the reaction Ru(EtCp)2* → Ru(cyclo[C(CHCH3)CHCHCHCH])(EtCp)* + H* on Ru(0001) precovered with 7.5 NH per nm² (slab cell with a surface area of 1.59 nm²) was studied in harmonic transition-state theory on r2SCAN+rVV10//rev-vdW-DF2 (remark: the same calculation in rev-vdW-DF2 missed its lab check on clean surfaces' barriers; may be too fast, as any rise to the separated fragments isn't counted), where its log10 of the forward rate constant in s⁻¹ (200 °C) equals 3.9, its log10 of the forward rate constant in s⁻¹ (300 °C) equals 5.4 and its log10 of the forward rate constant in s⁻¹ (400 °C) equals 6.5.

Within harmonic transition-state theory on r2SCAN+rVV10//rev-vdW-DF2, NH2NH* dissociation into NH2* and NH* on Mo(110) (remark: the same calculation in rev-vdW-DF2 missed its lab check on barriers) is found to have a log10 of the forward rate constant in s⁻¹ (200 °C) of 8.9, a log10 of the forward rate constant in s⁻¹ (300 °C) of 9.8, a log10 of the forward rate constant in s⁻¹ (400 °C) of 10.4 and a log10 of the backward rate constant in s⁻¹ (300 °C, per site at unit coverages) of -13.2.